DFT results

HISS gives a near-interface N DB (backed by 2 Si) in the SiO₂/Si₃N₄ stack (in the amorphous Si₃N₄, 5.1 Å away from interface 1) (remark: one site in one model; the glass itself may hold the carrier; the same calculation in HSE06 missed its lab check) an Et − Ev (-1/-3), a-Si₃N₄ of 4.60 eV.
HSE06 + Boltzmann transport with a constant mean free path predicts that Be₁₂Nb [I4/mmm, no. 139] (r2SCAN-relaxed structure) (remark: the same calculation in r2SCAN missed its lab check) has an initial slope dρ_H/dB of the ordinary Hall resistivity for B ∥ a at 295 K (negative if electron-like) of 4.36 ×10⁻¹⁰ m³/C, a weak-field ordinary Hall constant at 295 K for a c-axis field (positive if hole-like) of 8.65 ×10⁻¹⁰ m³/C and an orientation-averaged normal Hall coefficient at 295 K (low field, negative for n-type conduction) of 5.79 ×10⁻¹⁰ m³/C.